Calculated properties

SnAl2ZnN4 [I-42m, No. 121] | r²SCAN | mass density: 5.16 g/cc | formation energy with respect to competing phases: 33 meV/atom | cohesive energy (E_coh): 4.71 eV/atom
perovskite-type Rh3LuB | r²SCAN | bulk elastic modulus: 203 GPa
ordered Hg0.4Cd0.6Se0.2S0.8 [I-4m2, No. 119], Sn_S | the study of a defect (r²SCAN+rVV10, against HSE06's band edges) | mid-gap defect formation energy in the most favourable chemical-potential limit: 2.29 eV | defect formation energy at mid-gap on the lowest-energy site under the most favorable growth conditions: 2.29 eV
divanadium pentoxide [C2/m, No. 12] | r²SCAN+rVV10 | bulk elastic modulus: 78 GPa; vs experiment: V2O5 (Pmmn): bulk modulus = 50 GPa
SnIn2ZnO6 [R3, No. 146] | the study of doping limits (r²SCAN, against HSE06's band edges) | E_CBM − E_pin for n-type doping: -0.81 eV | p-type doping limit relative to the valence band maximum: 2.43 eV | doping limit (lesser of n-type and p-type): -0.81 eV
NiGeB2O6 [R-3, No. 148] | harmonic phonons (r²SCAN, with PBEsol+U's Born charges) | frequency of the lowest-lying optic mode at the Brillouin-zone centre (r²SCAN, imaginary taken as negative): 238 cm⁻¹ | max. phonon frequency at q = 0 (r2SCAN, without NAC): 1253 cm⁻¹ | minimum r2SCAN phonon frequency at cell-doubling zone-boundary points (negative if imaginary): 120 cm⁻¹ | max. imag. phonon freq. (r2SCAN, listed as negative, 0 if none): 0 cm⁻¹ | highest phonon frequency calculated with r2SCAN: 1406 cm⁻¹ | r²SCAN mean phonon frequency: 570 cm⁻¹
Ru2CeCP [Cmcm, No. 63] | r²SCAN+rVV10 | atomic volume: 15.0 Å3/atom
OsPt15B16 [Cm] | r²SCAN | atomic volume: 11.6 Å3/atom
Mn2TeO6 [P42/mnm] | r²SCAN+rVV10 | maximum local moment m_max: 3.31 Bohr magnetons | spontaneous magnetization: 0.00 T | ferromagnetic stabilization energy relative to the lowest competing magnetic order: -36 meV per magnetic atom
ThNiSi [I41md], (103) surface, no spin | r²SCAN | surface energy σ: 1.62 J/m2
W2FeB2 [Immm] | r²SCAN | bulk elastic modulus: 318 GPa
mu-Co7Nb6 | PBEsol (remark: the magnetic order is undecided) | maximum local moment m_max: 0.68 Bohr magnetons | spontaneous magnetization: 0.08 T | Fermi-level spin polarization magnitude: 21 % | ferromagnetic stabilization energy relative to the lowest competing magnetic order: 0.0 meV per magnetic atom